First-principles data

1. the gas-phase dissociative ionization e⁻ + Ge(CH2SiMe3)Cl3 → GeCl3⁺ + CH2SiMe3 + 2 e⁻: PBE0-D3(BJ)//ωB97X-D3(BJ) (remark: not checked against measurements) thermochemical threshold energy at 0 K 11.86 eV
2. 4H-carborundum, Se at the C position (Se_{C}), hexagonal C site, spin moment 1 μB in charge state +1 and 0 μB in charge state 0: HSE06 transition level above valence band (+1/0) 2.74 eV, transition level below conduction band (+1/0) 0.40 eV
3. V_O near the m-HfO2(001)/a-SiO2 interface, site 0.8 Å inside monoclinic HfO2, counted from interface 2, coordinated to 2 Hf: HSE06 (remark: one site in one model) net spin moment (charge state +1) 1 μB, shortest distance across the vacancy, Hf-Hf (charge state +1) 3.77 Å, largest Hirshfeld spin of one atom, on Hf (charge state +1) 0.42 μB
4. an O vacancy near the interface of SiO2 on Si0.75Ge0.25(001) strained to Si, 5.7 Å into the amorphous SiO2 from interface 1, total charge 0, reaction: Si-Si + H2O → Si-OH + H-Si: r2SCAN+rVV10 (remark: one path at one site in one model; not checked against measurements) forward barrier 1.41 eV, reverse barrier 3.11 eV, reaction energy (final less initial state) -1.70 eV
5. L11 PtCu (R-3m): RPBE (remark: not checked against measurements) ballistic conductance per area (across the (0001) plane) 0.495 ×10¹⁵ S/m², ballistic conductance per area (across the (10-10) plane) 0.971 ×10¹⁵ S/m², ballistic conductance per area (across the (11-20) plane) 1.00 ×10¹⁵ S/m², ballistic conductance per area (across the (10-11) plane) 0.976 ×10¹⁵ S/m², ballistic conductance per area (mean over all planes) 0.881 ×10¹⁵ S/m²
6. reaction PtCl2(CO)2(g) + SiH4(g) → Pt(SiH3)Cl(CO)2(g) + HCl(g): PW6B95-D3(BJ)//ωB97X-D3(BJ) (remark: not checked against measurements) transition-state enthalpy at 298 K (relative to the separated reactants, singlet path, step 2 of 2) 95.7 kJ/mol
7. RuO4 adsorbed on clean Si(100)-(2×2), primitive cell, buckled dimers, coverage 0.85 per nm², reacted: 4 of its O on 1 Si, inserted into a surface bond, and in the surface 1 Si-Si bond opened: HSE06-D3//r2SCAN+rVV10 (remark: the same calculation in r2SCAN+rVV10 missed its lab check) reactive adsorption energy from the gas (negative if exothermic) -9.09 eV
8. amorphous InGaZnO4 of low density (5.24 g/cm³), Ga atom (with a share of the trapped electrons; neighbours O at 1.89, 1.97 and 2.03 Å; nearest metal Zn at 2.46 Å; 2.71 Å from the defect) at interstitial H (charge -1; as a hydroxyl; nearest metals In at 2.6 Å, In at 2.6 Å, Ga at 2.7 Å, Ga at 2.8 Å and In at 2.8 Å): r2SCAN (remark: not checked against measurements; a learned potential made the glass; metals trap two of the electrons, and in HSE06 such forms are almost never as stable as charge +1; without the cell's charged background, about 0.2 eV higher per unit of positive charge; with the core hole its sign may differ) initial-state Ga 1s binding-energy shift (relative to its element's mean in the defect-free film) 0.10 eV, initial-state Ga 1s binding-energy shift (relative to the same atom without the defect) -0.44 eV